Calculated properties

At the B3LYP-D4/C-PCM with 12 explicit outer waters level, aqueous [In(C10H8N2)(H2O)4]³⁺ (octahedral, singlet, ligand bound by 2 ring N; ligand, in any protonation state: 2,2′-bipyridine) shows a ⟨r(In–N_ring)⟩ of 2.248 angstrom, an average In–O distance to the coordinated water molecules of 2.197 angstrom, a total number of HBs donated to the outer solvating waters of 8 and a H-bond count with outer waters (solute as acceptor) of 0.00. At the B3LYP-D4/C-PCM with 12 explicit outer waters level, aqueous [In(C5H5N)(H2O)5]³⁺ (octahedral, singlet, ligand bound by 1 ring N; ligand, in any protonation state: pyridine) shows a ⟨r(In–N_ring)⟩ of 2.249 angstrom, an average In–O distance to the coordinated water molecules of 2.199 angstrom, a total number of HBs donated to the outer solvating waters of 10 and a H-bond count with outer waters (solute as acceptor) of 1. According to B3LYP-D4/C-PCM with 12 explicit outer waters, aqueous [In(C2H3N3)(OH)(H2O)4]²⁺ (octahedral, singlet, ligand bound by 1 ring N, protonated at ring N; ligand, in any protonation state: 1,2,3-triazole) has a ⟨r(In–N_ring)⟩ of 2.252 angstrom, an average In–OH bond length of 2.097 angstrom, an average In–O distance to the coordinated water molecules of 2.225 angstrom, a total number of HBs donated to the outer solvating waters of 10 and a H-bond count with outer waters (solute as acceptor) of 4. According to B3LYP-D4/C-PCM with 12 explicit outer waters, [In(C3H4N2)(OH)(H2O)4]²⁺(aq) (octahedral, singlet, ligand bound by 1 ring N, protonated at ring N; ligand, in any protonation state: imidazole) has a ⟨r(In–N_ring)⟩ of 2.199 angstrom, an average In–OH bond length of 2.113 angstrom, an average In–O distance to the coordinated water molecules of 2.248 angstrom, a total number of HBs donated to the outer solvating waters of 9 and a H-bond count with outer waters (solute as acceptor) of 3.